Computed values

When a suspended 6-cation-layer-thick TiO₂ membrane cut parallel to the (101) plane of anatase (I41/amd) (2×1, bare, 1 Ge for Ti per cell (39 Å²), dopants in the cation layer just beneath the outermost one) is calculated with PBEsol on r2SCAN+rVV10 geometries (remark: not checked against measurements), the solution energy (taking up rutile GeO2 and giving off rutile TiO2) is 0.301 eV per Ge and the change in vacuum-level offset upon doping (face nearer the dopants minus far face) is -0.03 eV. When a T-phase (P42/nmc) Hf₀.₅Zr₀.₅O₂ (101) film with 6 layers of metal ions and vacuum on both sides (indexed on a 3.6 × 3.6 × 5.2 Å cell, Hf and Zr in alternate planes, with 2 H2O taken up on each face, doped with 1 Ge for Hf per 45 Å² cell, dopants in the second cation layer at the face with the higher vacuum level before doping) is calculated with LDA on r2SCAN+rVV10 geometries (remark: not checked against measurements), the Ge solution energy with rutile GeO₂ as reactant and monoclinic HfO₂ as product is -0.032 eV per Ge.